| Compound | Space group | Case | Theory | Remark | Result |
|---|---|---|---|---|---|
| gaseous TiClBr | - | name: bromochlorotitanium | CCSD(T)//ωB97X-D3(BJ) | not checked against measurements; a ground state's spin is unsure; the ion may have a lower form; this method's vertical and adiabatic electronic energies are in an impossible order, so at least one is poor | adiabatic electron affinity EA_ad 1.23 eV |
| amorphous HfO2/monolayer MoS2 stack | - | O atom (bonded to 3 Hf at 2.15 to 2.31 Å; 0.0 Å from the defect's centre; 2.0 Å into the amorphous HfO2 from the interface) at an O dangling bond (backed by three Hf) (charge -1; 2.0 Å into the amorphous HfO2 from the interface) in a stack | PBEsol ΔSCF on HSE06+D3(BJ) geometries | atoms' shifts narrowly missed their lab check; one small model of the interface | defect-induced shift in the O 1s binding energy of the same atom -2.28 eV; O 1s ΔBE, initial-state part (with defect minus without, same atom) -1.52 eV; final-state (screening) contribution to the O 1s binding energy shift relative to the same atom in the defect-free structure -0.76 eV |
| dangling bond on a germanium atom with two Ge and one O nearest neighbors, in the vicinity of the GeO2/Ge(001) interface | - | 0.9 Å into the Ge from interface 1, total charge 0, reaction: among the atoms of Ge-H + HCl, a step that breaks Ge-H and O-H and forms Ge-Cl and H-H | hybrid DFT (HSE06) | one path at one site in one model; the products have a lower arrangement; not checked against measurements | energy of the final state with respect to the neutral passivated site alone and a free HCl molecule 1.71 eV |
| β-Ga2O3 | C2/m | Os on Ga's site, charge +1, spin 1, on the Ga site with 6 O at a mean 2.00 Å, about Cs symmetry, nucleus: Ga with 4 O at 1.82 to 1.88 Å, 3.38 Å from the atom with the most spin, mean of 2 alike | r2SCAN on HSE06 geometries | the sign means little, as η is near 1 | ⁶⁹Ga quadrupole coupling constant -22.2 MHz |
| SiH3Cl(ads) → SiH3(ads) + Cl(ads) on WSi2(112) (tetragonal, Si termination, O precoverage 12.9 nm⁻²) | - | surface cell area 1.24 nm² | rev-vdW-DF2 | this method missed its lab check on clean surfaces' barriers; the surface itself rearranges; may include a further rebuilding of the surface; it binds differently on the clean surface | transition-state energy relative to that on the clean surface, both referenced to the gas phase 1.22 eV |
| bare AlN(10-10) | - | surface Al atom (bonded to 3 N, and to Cl of the adsorbate; level with the adsorbate-free surface's top heavy atom) beside intact adsorbed SiHCl3, coverage 1.08 per nm² | HSE06 ΔSCF on r2SCAN+rVV10 geometries | its lab check passed, but had no case like this; partly dissociated, with a bond stretched by over 18%; its calibration, in a metal, may not carry over; at best metastable, as a reacted form is lower | Al 2p3/2 binding energy (referenced to the vacuum level of the adsorbate-free surface, calibrated to one measured line) 77.92 eV |
| the gas-phase dissociative ionization e⁻ + Ge(hmds)(OH) → Ge(hmds)⁺ + OH + 2 e⁻ | - | hmds: bis(trimethylsilyl)amido | B2GP-PLYP-D3(BJ)//ωB97X-D3(BJ) | not checked against measurements | 0 K thermochemical limit for the reaction 10.00 eV |
| α-Al2O3 | - | N-for-O substitution paired with an Y-for-Al substitution, defect charge of +1 | DFT (r2SCAN) | such values missed their lab check | O 1s binding energy shift relative to defect-free bulk in the initial-state approximation (single atom 2.4 Å from the defect centre) 0.31 eV; O 1s binding energy shift relative to defect-free bulk in the initial-state approximation (single atom 2.5 Å from the defect centre) 0.10 eV; initial-state O 1s core-level binding-energy shift relative to the perfect crystal (single atom 2.6 Å from the defect center, lower value of the 2 inequivalent sites at that distance) 0.19 eV; initial-state chemical shift of the oxygen 1s binding energy, referenced to the perfect lattice, for the atom with the higher value of 2 distinct kinds lying 2.6 Å from the centre of the defect 2.96 eV; initial-state O 1s core-level binding-energy shift relative to the perfect crystal (single atom 2.7 Å from the defect center, lower value of the 2 inequivalent sites at that distance) 0.10 eV; initial-state chemical shift of the oxygen 1s binding energy, referenced to the perfect lattice, for the atom with the higher value of 2 distinct kinds lying 2.7 Å from the centre of the defect 0.69 eV |
| amorphous In-Ga-Zn-O (In:Ga:Zn = 2:1:3) | - | O atom (bonded to 1 In, 2 Ga and 1 Zn; 3.18 Å from the defect) at interstitial H (charge -1; as a hydroxyl; nearest metals Zn at 2.5 Å, Zn at 2.5 Å, In at 2.7 Å, Ga at 2.7 Å and Zn at 3.2 Å) | HSE06 on r2SCAN geometries | such values missed their lab check; a learned potential made the glass; it may ionize in a larger cell; metals trap two of the electrons, and in HSE06 such forms are almost never as stable as charge +1 | nuclear quadrupole coupling constant C_Q of ¹⁷O -1.49 MHz |
| cubic Y2O3 | Ia-3 | Ge-for-Y substitution paired with a Hf-for-Y substitution, charge -1, spin 1/2, on the Y site with 6 O at a mean 2.28 Å and the Y site with 6 O at a mean 2.28 Å, about C1 symmetry, nucleus: O with 1 Ge at 1.95 Å and 3 Y at 2.26 to 2.37 Å, 1.95 Å from the atom with the most spin | r2SCAN on HSE06 geometries | in a test radical the isotropic part was over 25% off the all-electron value | isotropic ¹⁷O hyperfine constant A_iso -12.3 MHz; electron–nuclear dipolar coupling constant T for ¹⁷O (A∥ = A_iso + 2T) -6.81 MHz |
| gaseous In(CH3S)Cl2 | - | - | ωB97X-D3(BJ) | - | electric dipole magnitude 2.60 D |
| CuZn | Pm-3m | (112)[-1-11] shear loading, all other σij = 0 | DFT (PBEsol) | the same calculation in r2SCAN missed its lab check; so low a stress is rough, and there may be a later peak | τ_ideal (true shear stress, first peak) 0.41 GPa |
| In-Ga-O in the amorphous phase (In:Ga at. ratio 3:1) | - | O atom (bonded to 4 In; 3.98 Å from the defect) at an O vacancy with one H 3.6 Å away (charge -1; as H on metal; the missing O was bonded to 3 In and 1 Ga; the metals nearest to the vacant site are Ga at 1.3 Å, In at 1.7 Å, In at 2.6 Å, In at 2.6 Å and In at 3.7 Å) | DFT (r2SCAN) | not checked against measurements; a learned potential made the glass; metals trap two of the electrons, and in HSE06 such forms are almost never as stable as charge +1; without the cell's charged background, about 0.2 eV higher per unit of positive charge; with the core hole its sign may differ | O 1s binding energy shift in the initial-state approximation, relative to the O mean in the pristine film 0.40 eV; initial-state O 1s core-level binding energy shift relative to the same atom in the defect-free structure -0.12 eV |
| RhSi | Pnma | interstitial Re | PBEsol on r2SCAN geometries | not checked against measurements; it pushes an atom of Rh off its site | E_sol(Re) vs. bulk Re 4.11 eV |
| 2H-MoSe2 | - | Bi-for-Mo substitution | r2SCAN+rVV10 | this charge state isn't settled | nearest-neighbour Bi–Se distance, charge state 0 2.71 Å; magnitude of the Bi displacement from its lattice site for defect charge 0 0.18 Å; nearest-neighbour Bi–Se distance, charge state -1 2.72 Å; magnitude of the Bi displacement from its lattice site for defect charge -1 0.24 Å |
| wurtzite GaN | P63mc | Fe on Ga's site next to Si on Ga's site, charge +1, spin 5/2, about C1 symmetry, nucleus: Ga with 4 N at 1.93 to 2.01 Å, 3.15 Å from the atom with the most spin | DD-PBE0 on HSE06 geometries | - | ⁶⁹Ga quadrupole coupling constant 15.0 MHz; site spin magnetisation (Voronoi-cell integration) 0.011 electrons |
| S on Si's site near the interface of pseudomorphic Si0.75Ge0.25 on Si(001) | - | 2.1 Å into the Si0.75Ge0.25 from interface 1, site bonded to 4 Si | hybrid DFT (HSE06) | one site in one model; this method missed its lab check | vertical CTL from q = +1 to q = 0 with respect to the Si0.75Ge0.25 VBM 0.73 eV; relaxation energy after the vertical transition from charge +1 to 0 0.04 eV; vertical CTL from q = 0 to q = +1 with respect to the Si0.75Ge0.25 VBM 0.63 eV; relaxation energy after the vertical transition from charge 0 to +1 0.06 eV; ΔQ (+1/0) 2.8 amu^½ Å |
| inward diffusion of B at the Rh(100) surface | - | 1.7 B atoms/nm², from its most stable site on the surface to that up to 2.15 Å deep | r2SCAN+rVV10 on rescaled rev-vdW-DF2 geometries | not checked against measurements | effective barrier for the overall process, ZPE not included 1.41 eV |
| vitreous HfSiO4 | - | reaction Si-O + NH3 → Si-NH2 + H-O of one molecule with one Si-O bond, one bond selected for low ETS, r = 1.6 Å, CN(attacked Si) = 4 O, CN(leaving O) = 2 Si, θ(Si–O–Si) = 130° | rev-vdW-DF2 on r2SCAN+rVV10 geometries | not checked against measurements; a learned potential made the glass; other bonds change too; the search is unsure in glasses with a metal | energy of the unreacted molecule adjacent to the bond vs. the isolated molecule and guest-free glass -1.10 eV |
| Σ = 13 (320)[001] symmetrical tilt grain boundary decorated with ruthenium in face-centred cubic Cu | - | substituted for Cu, areal solute concentration 1.45 atoms/nm² | LDA + Landauer transport | the same calculation in r2SCAN missed its lab check on pure metals' clean boundaries; what a magnetic solute adds depends strongly on the functional; the functionals differ on the solute's moment; may not be converged; its magnetic state is unsure | RA_doped − RA_clean 0.179 fΩ m²; area-specific resistance 0.293 fΩ m²; average probability of electron reflection 25.5 %; ballistic Landauer conductance per unit area 0.8700 ×10¹⁵ S/m² |
| O-deficient site (V_O) with added H close to the a-Al2O3/a-SiO2 interface | - | 1.2 Å from interface 2 on the amorphous Al2O3 side | DFT (r2SCAN) | one site in one model; the same calculation in HSE06 missed its lab check | thermodynamic transition level ε(+1/-1) relative to the valence band maximum of amorphous Al2O3 3.35 eV |
| gas-phase dissociative ionization e⁻ + TaO(OH)(OtBu)2 → TaO(OtBu)2⁺ + OH + 2 e⁻ | - | - | ωB97M-V//ωB97X-D3(BJ) | not checked against measurements | 0 K thermochemical limit for the reaction 12.45 eV |
| TiI4 adsorbed on Al-terminated γ-TiAl(110) precovered with 3.7 CH3CH(CH2)CH3 per nm² | - | surface cell area 1.37 nm² | RPBE//rev-vdW-DF2 | the same calculation in rev-vdW-DF2 missed its lab check on clean surfaces; the surface itself rearranges; an adsorbed state may be short-lived; may include the slab's own magnetism; may include a further rebuilding of the surface; it binds differently on the clean surface | weakening of adsorption relative to the clean surface (positive if weaker) 1.27 eV |
| RhAl | Pm-3m | vacancy-mediated migration of Pt, Al sublattice, paired with V_Al, rich limits at the elemental references or the onset of spontaneous vacancy formation, other compounds not considered | optB86b-vdW on r2SCAN geometries | the same calculation in r2SCAN missed its lab check; an upper bound; diffusion in real samples may be far faster | Ea for diffusion, equilibrium cv, Rh-rich 2.48 eV; Ea for diffusion, equilibrium cv, Al-rich 4.21 eV |